Calculated properties

crystal & space group & system & theory & remark & energy relative to the ordered Pmm2 structure [meV/atom] \\
\hline
Ba$_{2}$HfO$_{6}$Ti & P4/mmm, tetragonal & - & DFT (LDA) & doubtful: the cells may differ in a second way, such as a distortion that only some of them made, so their differences needn't come from the stated change & 0.718 \\
Ba$_{2}$O$_{6}$SnTi & Fm$\bar{3}$m, cubic & - & DFT-PBE & - & -3.875 \\
MoO$_{6}$W & Cmcm, orthorhombic & Cmcm atomic arrangement with 67% mixed pairs & DFT-PBEsol & doubtful: it includes the strain energy of another functional's geometry & 1.474 \\
As$_{4}$Mo$_{3}$Ta & Fmm2, orthorhombic & - & SevenNet-l3i5 (machine-learned potential) & - & -0.846 \\
GeO$_{8}$Sn$_{3}$ & Cmmm, orthorhombic & - & DFT-PBEsol & doubtful: it includes the strain energy of another functional's geometry & -12.64 \\
BaO$_{6}$SrTi$_{2}$ & Amm2, orthorhombic & - & DFT (LDA) & doubtful: it includes the strain energy of another functional's geometry & 5.074 \\
Ga3AlAsP2Sb & Amm2 & - & GFN1-xTB (tight binding) & - & 1.036 \\
In2SbAs & P-4m2 & P-4m2 order with 67% unlike pairs & DFT-PBE & - & 2.245 \\